Computed values

Calculations on the (10-10) face of hexagonal Y3PdZn3Ge2 [P-62m] (11.8 Å film) with GGA-PBEsol yield a N(E) within ~0.2 eV of EF of 0.538 states/eV per atom. With LDA, we obtain for a (11-20) thin film of PbTe (about 11 Å thick, with Hg for the outermost Pb) a CBM depth below vacuum of 4.9 eV. With B3LYP, we obtain for orthorhombic Cu2ZnSnS4 [Pmn21] (remark: doubtful) a theoretical widest band gap in the vicinity of the Fermi level of 1.512 eV. With HSE12+SOC, we obtain for the (110) face of tetragonal Y2ZnAl [P4/mmm] (10.0 Å film) a theoretical energy band gap of 0.0 eV. Calculations on MnIr5Sn6 [P-31m] (middle pair) with HSE06 (remark: doubtful: it includes the strain energy of another functional's geometry) yield a pair interaction energy (negative = attractive) of -0.078 eV. With GGA-PBEsol, we obtain for Ti-site Pb (Pb_Ti) in AlB2-type TiB2 [P6/mmm] (1 in 8) a ΔE_sub of 9.8 eV. Calculations on Ge-site Re (Re_Ge) in tetragonal GeS2 [I-42d] (1 in 10) with GGA-PBEsol yield a ΔE_sub of 1.6 eV. With SevenNet-l3i5 (machine-learned potential), we obtain for rhombohedral In2CrAlO6 [R3] a C44 of 82.28 GPa, a Voigt-Reuss-Hill Poisson ratio ν_VRH of 0.291, a polycrystalline longitudinal sound velocity of 6.799 km/s, a polycrystalline shear wave velocity of 3.693 km/s and a ΘD (elastic) of 550.8 K. Calculations on a neutral Hf vacancy in Hf2RuAl3 [R-3m] (24-atom cell, from the pure elements) with LAK (remark: doubtful: it includes the strain energy of another functional's geometry) yield an E_form of 3.0 eV. With GGA-PBEsol, we obtain for the (100) face of orthorhombic TaAsTe [Immm] (3.6 Å film) a workfunction of 4.2 eV. Calculations on the (110) face of tetragonal Rh4PtGa5 [P4/mmm] (4.1 Å film) with r2SCAN+SOC (remark: doubtful: it includes the strain energy of another functional's geometry) yield a surface formation energy of 1.5 J/m². Calculations on the neutral As vacancy (V_As) (site 5 of 5) in monoclinic Ga4Al2PAs5 [Pm] (24-atom cell) with DD-RSH-CAM (remark: doubtful: the moment doesn't fit the electron count, so bands are partly filled on this k-mesh) yield a theoretical widest band gap in the vicinity of the Fermi level of 0.358 eV, a theoretical energy separation between the highest filled and lowest empty states of 0.000 eV, a cell spin magnetic moment of 0.750 μ_B and a largest local magnetic moment (spin contribution) of 0.067 μ_B. With r²SCAN, we obtain for the (11-20) surface of RbTlI2 [R3m] (7.4 Å film) an ionisation energy of 5.2 eV. Calculations on the (100) face of tetragonal ScZrTaO6 [P42nm] (4.8 Å film) with TM yield a theoretical energy band gap of 4.0 eV. With HSE06, we obtain for Al-site Sb (Sb_Al) (next to 8 Al and 4 Ti) in HfGa2-type TiAl2 (1 in 16) a N(E) within ~0.4 eV of EF of 0.387 states/eV per atom. With r²SCAN, we obtain for the (100) face of monoclinic PdAuAg4 [C2/m] (8.5 Å film) a workfunction of 4.1 eV.